Within MACE-MPA-0 (machine-learned potential), MoNb2 [I4/mmm] is found to have an elastic stiffness constant C44 of 17.47 GPa, a νH of 0.412, an aggregate compressional wave velocity VP of 5.367 km s⁻¹, a polycrystalline shear wave velocity of 2.078 km s⁻¹ and a Debye temperature from elastic constants of 271.6 K.

The (10-10) surface plane of CuGe2Pt3Sc3 [P-62m] (17.0 Å slab) was studied in PBEsol, where its surface energy σ equals 1.87 J m⁻².

Within r2SCAN, Ca2Cu4PSi3 [P4mm] is found to have a density of states within about 0.4 eV of the Fermi energy of 0.246 states/eV per atom.

Within HSE06, a neutral vacant Al site (site 1 of 4) in Al9Cu2Ir [P4/mmm] (48-atom supercell) is found to have a density of states within about 0.4 eV of the Fermi energy of 0.275 states/eV per atom.

Within PBEsol, CCrMoN [P-3m1] is found to have an atomic volume of 9.0 Å^3/atom.

A neutral vacant Se site (site 2 of 3) in Se5Y6Zn [C2/m] (36-atom supercell) was studied in PBEsol, where its density of states within about 0.4 eV of the Fermi energy equals 0.437 states/eV per atom.

The (11-20) surface plane of IrSnSrZn [R3m] (8.8 Å slab) was studied in optB86b-vdW (remark: doubtful: it includes the strain energy of another functional's geometry), where its surface energy σ equals 1.03 J m⁻².

A substitutional Pt impurity at the Au site (next to 2 Au and 10 Ni) in Au3Ni13 [Amm2] (1/6 substitution) was studied in PBEsol, where its lattice parameter a equals 7.100 Å, its unit cell dimension b equals 7.206 Å, its cell parameter along the c axis equals 7.288 Å, its doped-site bond distance d_avg, averaged over the 12 nearest neighbours equals 2.568 Å and its per-atom volume change ΔV/V0 equals -0.449 %.